Calculated properties

## clean Ru(0001) vs. amorphous Al2O3 with 7.2 OH/nm², initial uptake of tricarbonyl(trimethylenemethane)ruthenium after the inhibitor bis(dimethylamino)dimethylsilane (100 Pa; a layer with a one-molecule gap in each cell wherever it stays), p_precursor = 10 Pa
transition-state theory on r²SCAN+rVV10 (no better than guessing on published processes) results
remark: this method missed its lab check on sticking probabilities; first steps on ideal surfaces, not a film's selectivity; one patch of a glass that a learned potential made; the limits are for a further step that takes 1 s or no time; the slab has a lower form; this approach missed its lab check on selectivity; uptake on Ru(0001) may be too high
lower limit of log10 of the uptake rate on Ru(0001) over that on Al2O3 (150 °C): 5.5
upper limit of log10 of the uptake rate on Ru(0001) over that on Al2O3 (150 °C): 15.3